| Crystal | System | Method | Remark | Result |
|---|---|---|---|---|
| CH₄/monolayer MoS₂, freestanding | undissociated, 0.72 molecules/nm² | r2SCAN+rVV10 | - | deformation energy of the surface 0.00 eV; deformation energy of the adsorbate 0.00 eV; interaction energy of the deformed adsorbate and surface -0.12 eV; nonlocal dispersion term of the adsorption energy -0.09 eV; zero-point energy change on adsorption 0.02 eV; highest harmonic wavenumber of the adsorbate 3145 cm-1 |
| interstitial hydrogen in amorphous indium gallium oxide (In:Ga = 1:1) | charge state -1, H bonded to Ga (1.76 Å) and In (1.98 Å), closest O 2.47 Å away from H | r²SCAN | a learned potential made the glass; this method's wavenumbers just missed their lab check | highest harmonic wavenumber of H 1472 cm-1; Bader charge of H -0.48 e |
| bare Ir(111) | surface Ir atom (bonded to 9 Ir, and to Cl of the adsorbate; level with the adsorbate-free surface's top heavy atom; one of 3 alike) beside reacted ClF3 (split into Cl (on Ir) and 3 × F (on Ir)), coverage 0.98 per nm² | r2SCAN ΔSCF on r2SCAN+rVV10 geometries | its lab check passed, but had no case like this; other products may be lower | core-level Ir 4f7/2 binding energy (from the Fermi level, calibrated to one measured line) 60.42 eV; core-level Ir 4f7/2 binding-energy shift (relative to the substrate's own line) -0.38 eV; initial-state part of the Ir 4f7/2 shift (relative to the substrate's own line) -0.39 eV; final-state (screening) part of the Ir 4f7/2 shift (relative to the substrate's own line) 0.01 eV |
| interstitial H in a stack of orthorhombic Hf0.5Zr0.5O2 between TiN(111) electrodes with 5.6 more O per nm² | 2.5 Å from the outermost atomic plane of the electrode at interface 1, 6.3×10¹³ cm⁻² | LAK | one site in one model; not checked against measurements | formation energy at the electrode's Fermi level (against H2 molecules) 0.28 eV |
| Se-doped Cu Σ5 (310)[001] symmetric tilt grain boundary (fcc) | areal solute density 1/0.81 nm⁻² | r²SCAN | not checked against measurements | free-surface segregation energy from a substitutional site in bulk Cu (negative if bound) (solute left where the cleavage finds it) -2.82 eV |
| Cu2O(100) with 5.6 bridging OH per nm² (a model of copper's native oxide) | reaction [C2H3O2]* + MoCl5 → Cl* + [C2H3O2]MoCl4* at a full inhibitor layer of acetic acid (bound by AcOH + OH* → C2H3O2* + H2O; 5.6 per nm²), 1.43 nm² cell, gas at 10 Pa | transition-state theory on r2SCAN+rVV10 | not checked against measurements; from a constrained structure, not a true saddle; its electronic state is in doubt; the top may be a constrained point on the way into the layer; with estimated vibrations | Arrhenius activation energy of the reaction from the adsorbed state (400 °C) 0.50 eV; log10 of the prefactor of the reaction from the adsorbed state in s⁻¹ (400 °C) 12.5; log10 of the rate constant of the reaction from the adsorbed state in s⁻¹ (400 °C) 8.8; log10 of the reverse rate constant in s⁻¹ (400 °C) 6.0; log10 of the forward rate per site in s⁻¹, ignoring the reverse reaction (400 °C) 3.1 |
| CHCHCHCCH adsorbed on Ru(10-11) | - | rev-vdW-DF2 | - | shortest bond from adsorbate C to surface Ru 2.05 Å; longest C-H bond length within the adsorbate 1.15 Å; longest C-C bond length within the adsorbate 1.46 Å |
| gaseous Mg(thd)2 | name: bis(2,2,6,6-tetramethyl-3,5-heptanedionato)magnesium | ωB97X-D3(BJ) | - | zero-point energy 15.504 eV |